Calculated properties

Crystal & Space group & Case & Theory & Remark & γ_surf [J m⁻²] \\
\hline
Ti3W3Al2 (10-10) surface & R32, no. 155 & slab thickness = 8.2 Å & PBEsol & - & 2.44 \\
In8Sn3 (110) surface & C2/m, no. 12 & slab thickness = 8.7 Å & PBEsol & - & 0.45 \\
CaCuO2 (001) surface & Cmcm, no. 63 & slab thickness = 5.7 Å & PET-MAD-S 1.6 (machine-learned potential) & - & 1.21 \\
FePd6Zn5 (100) surface & C2/m, no. 12 & slab thickness = 6.5 Å & BEEF-vdW & doubtful: it includes the strain energy of another functional's geometry & 1.10 \\
Ga2Ge2O7 (010) surface & P2_1/c, no. 14 & slab thickness = 9.7 Å & MACE-MPA-0 (machine-learned potential) & - & 0.77 \\
Ti2NbIn & P4/mmm & (110) surface, 9.4 Å film & r2SCAN+SOC & - & 1.85 \\
FePtCu2 (100) surface & I-4m2, no. 119 & slab thickness = 7.4 Å & r²SCAN & - & 1.98 \\
Pd8SbP2 (100) surface & C2/m, no. 12 & slab thickness = 10.6 Å & PBEsol & doubtful: this method may have relaxed the cell to another structure than the given one & 1.33 \\